Calculated properties

Si(001) with an overlayer of Si$_4$O$_5$N$_2$, added O atom (bonded to 2 Si at 1.61 to 1.64 Å with an angle of 147°; 0.9 Å into the Si from the interface) at interstitial O (charge 0; 0.9 Å into the Si from the interface) in a stack; r2SCAN ΔSCF on HSE06 geometries (remark: atoms' shifts narrowly missed their lab check; one small model of the interface; includes this model's interface dipole); E$_B$ − ⟨E$_B$⟩ for O 1s (average taken inside the amorphous Si$_4$O$_5$N$_2$ without the defect): -1.10 eV
single Cd atom on Se-deficient freestanding monolayer 1H-WSe$_2$, one Se atom removed from the top surface, as adsorbed, incident from above; r2SCAN+rVV10 (remark: this method missed its lab check); z coordinate relative to the sheet's mid-plane: 2.00 Å
bare AlN(10-10), surface Al atom (bonded to 4 N, and to Al of the adsorbate; 1.0 Å below the adsorbate-free surface's top heavy atom) beside reacted AlMe2Cl (split into CH3AlCl (on Al and N) and CH3 (on Al)), coverage 1.08 per nm²; r2SCAN on r2SCAN+rVV10 geometries (remark: other products may be lower); Bader charge on Al in the ground state: 2.39 e; net Bader charge of the core-ionized aluminum atom, core-hole charge included: 2.67 e
H$_2$S precursor or reactant on an unpassivated β-Si$_3$N$_4$(0001) surface, associative (non-dissociative) adsorption at 0.67 nm⁻²; rev-vdW-DF2//r2SCAN+rVV10 (remark: not checked against measurements; the surface is metastable, as it has a lower form; at best metastable, as a reacted form is lower in r2SCAN+rVV10); E$_{ad}$ (negative values indicate attraction to the surface): -1.42 eV
gas-phase reaction Al(acac)Cl2 → Al(CH3C(O)CHC(CH2)O)Cl2 + H, acac: acetylacetonate; PBE0-D3(BJ) (remark: not checked against measurements); ΔH_298K of reaction: 377.4 kJ mol⁻¹; entropy change of the reaction at 298 K and 1 bar: 117 J/(mol K)
CH3CH(CH3)NCH2 adsorbed on Si-terminated CoSi2(111); detailed balance with unit sticking on r2SCAN+rVV10//rev-vdW-DF2 (remark: the same calculation in rev-vdW-DF2 missed its lab check on binding energies); log10 k$_{des}$(200 °C) in s⁻¹: 0.5; log10 k$_{des}$(300 °C) in s⁻¹: 3.6; log10 k$_{des}$(400 °C) in s⁻¹: 5.8
amorphous InGaZnO$_4$ (bare surface), etch step *InF + HF(g) → *InF-F + H (on 1 O) (HF splitting its H-F bond; once the site has reacted with 1 HF), at a site with one In that starts bonded to O at 1.98, O at 2.07, O at 2.15, O at 2.56 and F at 2.09 Å, 1.16 nm² cell; r2SCAN+rVV10 (remark: one patch of a glass that a learned potential made); change in zero-point energy upon adsorption, before reaction: 0.03 eV; zero-point energy correction to the reaction energy relative to the separated reactants: 0.08 eV
dissociation of an isolated SiBrI$_2$ molecule into SiBrI and I⁻ upon capture of a free electron; PBE0-D3(BJ)//ωB97X-D3(BJ) (remark: not checked against measurements); thermochemical threshold at 0 K: -1.25 eV
gaseous Ni(NMe2), name: (dimethylamido)nickel; r2SCAN-D4//ωB97X-D3(BJ) (remark: not checked against measurements; the double hybrid and the other functionals disagree); vertical ionisation energy (VIE): 6.88 eV; AIE: 6.88 eV
scission of surface-bound W(CH$_3$)$_6$ into surface-bound W(CH$_3$)$_5$ and CH$_3$ on W(110); harmonic transition-state theory on r2SCAN+rVV10//rev-vdW-DF2 (remark: the same calculation in rev-vdW-DF2 missed its lab check on barriers); log10 of the forward rate constant in s⁻¹ at 200 °C: 12.0; log10 of the forward rate constant in s⁻¹ at 300 °C: 12.0; log10 of the forward rate constant in s⁻¹ at 400 °C: 11.9; base-10 logarithm of the per-site reverse rate constant in s⁻¹ at 300 °C and unit coverages: -27.8; log10 of the reaction probability per gas-surface collision at 300 °C: 0.0
surface step CH$_2$CHCH(CH$_2$)O* + O* → CH$_2$CH(O)CHCH* + OH* on the (110) face of molybdenum; optB88-vdW//rev-vdW-DF2 (remark: the same calculation in rev-vdW-DF2 missed its lab check); activation energy relative to the separately adsorbed reactants: 1.33 eV
the gas-phase dissociative ionization e⁻ + Ir(CO)(PH3) → Ir(PH3)⁺ + CO + 2 e⁻; CCSD(T)//ωB97X-D3(BJ) (remark: not checked against measurements); thermochemical threshold at 0 K: 9.79 eV
SiO$_2$ (amorphous, OH surface density 4.1/nm²), etch step (*O)2SiF2 + H2(g) → (*O)SiHF2 + *OH (H2 breaking the Si-O back bond; once the site has reacted with 1 HF), reacting Si: initial d(Si-F) = 1.57, 1.58 Å, d(Si-O) = 1.60, 1.61 Å, 1.61 Å bond broken, 1.45 nm² supercell; HSE06-D3(BJ)//r2SCAN+rVV10 (remark: r2SCAN+rVV10 missed its lab check on barriers; one patch of a glass that a learned potential made; one site of one small amorphous model; the surface is metastable, as it has a lower form); intrinsic activation barrier (referenced to the adsorbed reactants): 2.35 eV; E(TS) − E(separated reactants): 2.29 eV; energy barrier for the reverse reaction: 1.60 eV
VO(NH$_2$) + NH$_2$ dissociation channel of the isolated VO(NH$_2$)$_2$ molecule; B2GP-PLYP-D3(BJ)//ωB97X-D3(BJ) (remark: not checked against measurements); bond dissociation energy at 0 K: 4.27 eV
dissociation of adsorbed CHC to adsorbed CH and C on the Ru/Si termination of CsCl-type RuSi(110); RPBE//rev-vdW-DF2 (remark: a much lower path may exist); activation barrier relative to the adsorbed reactant: 1.75 eV
am-In$_2$O$_3$, O atom (bonded to 4 In; 2.66 Å from the defect) at an O vacancy holding two H (charge 0; as two H on metals; the missing O was bonded to 4 In; nearest metals In at 2.1 Å, In at 2.4 Å, In at 2.7 Å, In at 2.8 Å and In at 3.5 Å); r2SCAN (remark: not checked against measurements; a learned potential made the glass; includes a lasting rearrangement of the glass; with the core hole its sign may differ); initial-state O 1s core-level shift (CLS) from the mean O binding energy in the defect-free film: 0.97 eV; ΔE$_B$(O 1s, initial state) with respect to the same site in the defect-free cell: -0.14 eV
wurtzite Al0.75Sc0.25N with Be on 4.17% of the cation sites and O on 4.17% of the anion sites, stress-free, one quasi-random Al34Sc12Be2N46O2 cell, uniform polarization reversal through the layered hexagonal structure; LDA (remark: not checked against measurements); polarization reversal barrier: 81.6 meV per formula unit; energy of the switched state referenced to the as-built state, dopants staying on the same sites: 5.4 meV per formula unit; c-axis spontaneous polarization, half the polarization change on switching: 114.2 μC/cm2
Pt_Si in Mo$_3$Si(110) (Si termination, depth 3.2 Å); rev-vdW-DF2 (remark: this method missed its lab check on pure metals); Pt_Si defect formation energy with chemical potentials from solid Pt and solid Si: 0.71 eV
corundum (Al$_2$O$_3$), zirconium replacing aluminum (Zr$_{Al}$), minimum-energy configuration at every charge state; r2SCAN (remark: not checked against measurements); defect relaxation volume for q = 0: 12.1 Å3
180-degree domain wall lying in (010) in ferroelectric Pca21 ZrO$_2$, with the tetragonal pattern reversed and the polar layers shifted by half a cell, strained across the polar axis by 0% along a and -3% along b; HSE06 on r2SCAN+rVV10 geometries (remark: not checked against measurements); γ$_{DW}$: 173.3 mJ/m²; areal energy barrier for the whole domain wall to move by one step, oxygen not leaving its cation tetrahedron: 461.5 mJ/m²
intact Al–O bond near the amorphous Al$_2$O$_3$/amorphous InGaZn$_4$O$_7$ interface, 0.9 Å into the amorphous Al2O3 from interface 1, total charge 0, reaction: Al-O + H2 → Al-H + H-O; r2SCAN (remark: one path at one site in one model; the reactants have a lower arrangement; not checked against measurements); forward barrier height: 0.89 eV; ΔE$_{rxn}$: 0.50 eV
vapor-phase elimination of atomic F from WF$_3$Cl to give WF$_2$Cl; B2GP-PLYP-D3(BJ)//ωB97X-D3(BJ) (remark: not checked against measurements; a ground state's spin is unsure); bond dissociation energy at 0 K: 5.18 eV
inward diffusion of N at the Ir(111) surface, the most weakly bound atom of an adsorbed layer of 5.2 N atoms/nm² (3 per cell), with the others left on the surface, from its most stable site on the surface to that up to 2.15 Å deep; BEEF-vdW + harmonic transition-state theory on rescaled rev-vdW-DF2 geometries and vibrations (remark: not checked against measurements; metastable, as a structure with two adatoms bonded lies lower); log₁₀ rate constant (s⁻¹) at 200 °C: -11.4; log₁₀ rate constant (s⁻¹) at 300 °C: -7.2; log₁₀ rate constant (s⁻¹) at 400 °C: -4.2
diamond cubic Si, defect pair of antimony at a substitutional site and zinc at a substitutional site (Sb$_{Si}$–Zn$_{Si}$), charge 0, spin 1/2, about Cs symmetry, nucleus: Zn with 3 Si at 2.32 to 2.40 Å and 1 Sb at 2.57 Å, part of the defect, 2.39 Å from the atom with the most spin; HSE06 (remark: probably depends on the cell's size; the isotropic part lacks core polarization); a$_{iso}$(⁶⁷Zn): -20.9 MHz; axial component (A∥ − A$_{iso}$)/2 of the ⁶⁷Zn hyperfine tensor: 10.8 MHz